{"formula": "bare Al(111) slab", "case": "surface Al atom (bonded to 9 Al, and to Sn of the adsorbate; 0.1 Å above the adsorbate-free surface's top heavy atom) beside intact adsorbed Sn(NMe2)4, coverage 0.91 per nm²", "xc": "r²SCAN on r²SCAN+rVV10 geometries", "remark": "partly dissociated, with a bond stretched by over 18%; at best metastable, as a reacted form is lower", "Bader charge of Al (ground state) [e]": 0.05, "Bader charge of Al (with the core hole, counting its charge) [e]": -1.28}
{"formula": "hydroxylated α-Al2O3(0001), with 15.3 bridging OH per nm²", "case": "Al atom (in C2H5Al; bonded to 2 C, and to 2 O of the surface) of the adsorbed product of the step O-AlMe2* + O → O-AlMe(CH2)* + OH (earlier: AlMe3 monomer binds at O-H and loses Me as CH4), coverage 0.73 per nm²", "xc": "r²SCAN on r²SCAN+rVV10 geometries", "remark": "the product may have lower forms", "Bader charge of Al (ground state) [e]": 2.38, "Bader charge of Al (with the core hole, counting its charge) [e]": 2.62, "adsorbate's gain of Bader electrons with the core hole (which overstates the charge transfer)": 0.28}
{"formula": "amorphous HfO2 between Ti3AlC(001) electrodes", "case": "Al atom (bonded to 1 O at 1.82 Å and 8 Ti at 2.70 to 3.16 Å; bonded to the added O; in the electrode's outer plane) at interstitial O (1.8 Å into the amorphous HfO2 from the electrode's outer plane) in a stack", "xc": "r2SCAN", "remark": "one small model of the interface; the stack's own moments are left out", "Bader charge of Al (ground state) [e]": -0.36}
{"formula": "RuSi", "sg": "#221", "case": "Al-for-Si substitution (Al_Si)", "xc": "r2SCAN", "Bader charge of Al [e]": 2.24, "magnetic moment of Al [μB]": 0, "relaxation volume [Å³]": 0.5, "shortest Al-Ru distance [Å]": 2.56, "shortest Al-Si distance [Å]": 2.89}
{"formula": "B₂Hf", "sg": "#191", "case": "Al diffusion by exchange with a vacancy, on Hf's site, paired with a vacancy of Hf", "xc": "r2SCAN", "Bader charge of Al (at the transition state) [e]": 2.05, "magnetic moment of Al (at the transition state) [μB]": 0, "relaxation volume (at the transition state) [Å³]": 0.6, "shortest Al-B distance (at the transition state) [Å]": 2.26, "shortest Al-Hf distance (at the transition state) [Å]": 2.64}
{"formula": "AlN(0001), with three F for every four top Al atoms", "case": "surface Al atom (bonded to 3 N and F; 1.8 Å below the adsorbate-free surface's top heavy atom; one of 3 alike) beside reacted SiMe3Cl (split into C3H9Si (on F) and Cl (on Al)), coverage 1.00 per nm²", "xc": "r²SCAN on r²SCAN+rVV10 geometries", "remark": "the slab has an unscreened polarization field; other products may be lower", "Bader charge of Al (ground state) [e]": 2.43, "Bader charge of Al (with the core hole, counting its charge) [e]": 2.69, "range of the initial-state Al 2p3/2 shifts over the like atoms (highest less lowest) [eV]": 0.44}
{"formula": "bare Ru(0001) slab", "case": "Al atom (bonded to N, and to 3 Ru of the surface) of intact adsorbed AlH3(NMe3), coverage 0.99 per nm²", "xc": "r²SCAN on r²SCAN+rVV10 geometries", "Bader charge of Al (ground state) [e]": 2.17, "Bader charge of Al (with the core hole, counting its charge) [e]": 1.44, "adsorbate's gain of Bader electrons with the core hole (which overstates the charge transfer)": 1.66}
{"formula": "β-Ga₂O₃", "sg": "#12", "case": "Al–Zr complex (Al_Ga–Zr_Ga), charge +1, on the Ga site with 6 O at 1.94 to 2.07 Å, atom: Al with 6 O at 1.86 to 2.03 Å, part of the defect", "xc": "r2SCAN", "Bader charge of Al (ground state) [e]": 2.53}